Simulation summary

According to HSE06, interstitial boron near the interface between Si4O5N2 and Si(001) (0.5 Å into the amorphous Si4O5N2 from interface 2, bonded to 1 O + 2 Si at charge +1, bonded to 1 N + 1 O + 1 Si at charge -1) (remark: one site in one model; shallow levels aren't counted; includes a wider rearrangement of the stack; its depth differs with its charge) has an equilibrium trap charge state with E_F at E_v of Si of 1 e and an equilibrium charge state at E_F = E_C in Si of -1 e. According to HISS, oxygen vacancy (V_O) in the vicinity of the HfSiO4/Si(001) interface (HfSiO4/Si(001) interface 1 (upper Si face), 5.6 Å into the a-HfSiO4, site coordinated by 1 Hf and 1 Si) (remark: one site in one model; shallow levels aren't counted; a lower structure may be missing) has an equilibrium trap charge state with E_F at E_v of Si of 2 e and an equilibrium charge state at E_F = E_C in Si of 0.00 e. At the r2SCAN level, interstitial hydrogen near the interface between SiO2 and Si(001) (depth of 0.6 Å in amorphous SiO2 from interface 1, 2 Si neighbor(s) in charge state +1, 1 Si neighbor(s) in charge state -1) (remark: one site in one model; shallow levels aren't counted; its rebonding leaves an atom further out short of a bond; its depth differs with its charge) shows an equilibrium trap charge state with E_F at E_v of Si of 1 e and an equilibrium charge state at E_F = E_C in Si of -1 e.